crystal	case	theory	remark	harmonic wavenumber [cm-1]
amorphous SiO2 surface model (OH coverage = 4.1 nm⁻²)	loss peak (mostly the antisymmetric C-H stretch of CH3 bonded to Si) in the infrared difference spectrum (after less before, reacting groups only, field normal to the surface, 20 cm-1 line width) of the step O-H* + O-SiMe2(NMe2)* → (O)2SiMe2* + HNMe2 (earlier: SiMe2(NMe2)2 binds at O-H and loses NMe2 as HNMe2), cell area 1.5 nm²	r2SCAN+rVV10	such values missed their lab check in r2SCAN+rVV10; one small patch, and a learned potential made the glass; the product may have lower forms	3099